Computed values

MgCdInAsSe2 [R3m] was studied in DFT-r2SCAN, where its mass per unit volume equals 5.11 g/cm^3, its energy relative to competing phases equals 66 meV atom⁻¹ and its atomisation energy per atom equals 2.99 eV/atom.
MgCoB4 [Cmmm] was studied in DFT-r2SCAN, where its mass per unit volume equals 4.16 g/cm^3, its energy relative to competing phases equals 8 meV atom⁻¹, its atomisation energy per atom equals 5.44 eV/atom and its density of states at the Fermi level equals 0.13 per eV per atom.
HfRhBi [Pnma] was studied in r²SCAN+rVV10, where its mass per unit volume equals 13.03 g/cm^3, its energy relative to competing phases equals 291 meV atom⁻¹, its atomisation energy per atom equals 5.47 eV/atom and its density of states at the Fermi level equals 0.34 per eV per atom.
Fe4Ni6Pt3 [I-43m] was studied in DFT-r2SCAN, where its mass per unit volume equals 11.92 g/cm^3, its energy relative to competing phases equals 163 meV atom⁻¹, its atomisation energy per atom equals 4.97 eV/atom and its density of states at the Fermi level equals 0.84 per eV per atom.
Within r²SCAN+rVV10, BaBeSi [P-6m2] is found to have a mass per unit volume of 4.03 g/cm^3, an atomisation energy per atom of 3.90 eV/atom and a density of states at the Fermi level of 0.211 per eV per atom.
InCTe [P-6m2] was studied in r²SCAN+rVV10, where its mass per unit volume equals 5.22 g/cm^3, its energy relative to competing phases equals 8 meV atom⁻¹ and its atomisation energy per atom equals 4.57 eV/atom.
Within r²SCAN+rVV10, AuTaO3 [P2/m] is found to have a mass per unit volume of 9.92 g/cm^3 and an atomisation energy per atom of 6.20 eV/atom.
Ta2Se [P4/nmm] was studied in DFT-r2SCAN, where its mass per unit volume equals 12.50 g/cm^3, its energy relative to competing phases equals 6 meV atom⁻¹, its atomisation energy per atom equals 6.67 eV/atom and its density of states at the Fermi level equals 0.68 per eV per atom.
Within r²SCAN+rVV10, alpha-germanium monotelluride is found to have a mass per unit volume of 6.12 g/cm^3 and an atomisation energy per atom of 3.33 eV/atom. Experiment gives it a density of 6.14 g/cm³ and a cohesive energy of 589 kJ/mol (heats of formation).
Within DFT-r2SCAN, PdIn [Pm-3m] is found to have a mass per unit volume of 10.52 g/cm^3, an energy relative to competing phases of 7 meV atom⁻¹, an atomisation energy per atom of 3.81 eV/atom and a density of states at the Fermi level of 0.31 per eV per atom.
Ag2F [R-3m] was studied in DFT-r2SCAN, where its mass per unit volume equals 8.78 g/cm^3, its energy relative to competing phases equals -31 meV atom⁻¹, its atomisation energy per atom equals 3.04 eV/atom and its density of states at the Fermi level equals 0.11 per eV per atom. When Ag2F (P-3m1) is measured, the density is 8.57 g/cm³.
Ca2Ir3In [R-3m] was studied in DFT-r2SCAN, where its mass per unit volume equals 11.14 g/cm^3, its energy relative to competing phases equals 103 meV atom⁻¹, its atomisation energy per atom equals 5.11 eV/atom and its density of states at the Fermi level equals 0.69 per eV per atom.
Na5Mn2AlF12 [P-1] was studied in r²SCAN+U, where its mass per unit volume equals 3.25 g/cm^3 and its energy relative to competing phases equals 42 meV atom⁻¹.
Within DFT-r2SCAN, TaNb6Cd7 [Amm2] is found to have a mass per unit volume of 9.09 g/cm^3, an energy relative to competing phases of 44 meV atom⁻¹, an atomisation energy per atom of 3.82 eV/atom and a density of states at the Fermi level of 0.84 per eV per atom.
Ta2NbRh [Fm-3m] was studied in DFT-r2SCAN, where its mass per unit volume equals 13.92 g/cm^3, its energy relative to competing phases equals 56 meV atom⁻¹, its atomisation energy per atom equals 7.24 eV/atom and its density of states at the Fermi level equals 0.49 per eV per atom.
Be2SiS4 [Pmn2_1] was studied in r²SCAN+rVV10, where its mass per unit volume equals 2.43 g/cm^3, its energy relative to competing phases equals 40 meV atom⁻¹ and its atomisation energy per atom equals 4.55 eV/atom.
TiPt8 [I4/mmm] was studied in DFT-r2SCAN, where its mass per unit volume equals 19.59 g/cm^3, its energy relative to competing phases equals -38 meV atom⁻¹, its atomisation energy per atom equals 6.06 eV/atom and its density of states at the Fermi level equals 0.97 per eV per atom.
Within r²SCAN+rVV10, TmAgTe2 [P3m1] is found to have a mass per unit volume of 7.23 g/cm^3 and an energy relative to competing phases of 37 meV atom⁻¹. Measurements on TmAgTe2 (P3m1) find a density of 7.93 g/cm³ (trigonal, CuScS2 type, X-ray).
Within DFT-r2SCAN, Nb4MoSiP2 [I4/mcm] is found to have a mass per unit volume of 7.66 g/cm^3, an energy relative to competing phases of 64 meV atom⁻¹, an atomisation energy per atom of 6.12 eV/atom and a density of states at the Fermi level of 0.43 per eV per atom.
beryllium phosphide (Be3P2) [I-42d] was studied in r²SCAN+rVV10, where its mass per unit volume equals 2.26 g/cm^3, its energy relative to competing phases equals -92 meV atom⁻¹ and its atomisation energy per atom equals 4.08 eV/atom. Experimentally, Be3P2 (bixbyite, Ia-3) has a density of 2.26 g/cm³.
Within DFT-r2SCAN, Zr2TaNb6Pb [P4/mmm] is found to have a mass per unit volume of 9.63 g/cm^3, an energy relative to competing phases of 74 meV atom⁻¹, an atomisation energy per atom of 6.08 eV/atom and a density of states at the Fermi level of 1.16 per eV per atom.
B1 magnesium sulphide was studied in DFT-r2SCAN, where its mass per unit volume equals 2.66 g/cm^3, its energy relative to competing phases equals -842 meV atom⁻¹ and its atomisation energy per atom equals 4.01 eV/atom. In the lab, it shows a density of 2.68 g/cm³ (pycnometry) and a cohesive energy of 185 kcal/mol (six-coordinate structure).
DyAl2C2 [P-3m1] was studied in DFT-r2SCAN, where its mass per unit volume equals 6.27 g/cm^3, its energy relative to competing phases equals 30 meV atom⁻¹ and its density of states at the Fermi level equals 0.18 per eV per atom.
Nb2Be3Si [R-3m] was studied in DFT-r2SCAN, where its mass per unit volume equals 5.54 g/cm^3, its energy relative to competing phases equals -17 meV atom⁻¹, its atomisation energy per atom equals 5.30 eV/atom and its density of states at the Fermi level equals 0.09 per eV per atom.